DFT results

double perovskite Ca2InTaO6 was studied in HSE06, where its calculated band gap E_g equals 5.69 eV.